Simulation summary

cubic RbGaGe10Si6 (F-43m), temperature: 300 / Boltzmann equation in PET-MAD, on a structure that the potential relaxed and DFT didn't / MLIP-BTE ⟨κ_lat⟩ at 300 K: 5.14 W/(m·K) / lattice thermal conductivity along the most conductive direction at 300 K from the Boltzmann transport equation with a machine-learned potential: 5.14 W/(m·K) / smallest eigenvalue of κ_lat (ML potential, phonon BTE, T = 300 K): 5.14 W/(m·K) / κL,max/κL,min at 300 K (MLIP, BTE): 1.00 / directionally averaged lattice thermal conductivity κL of the isotopically pure crystal at 300 K from the phonon BTE with an ML potential: 5.40 W/(m·K) / average phonon broadening relative to mode frequency at 300 K from the BTE with a machine-learning force field: 0.68 %
SO2Cl2 (Fdd2) / HSE / theoretical band-gap energy: 5.24 eV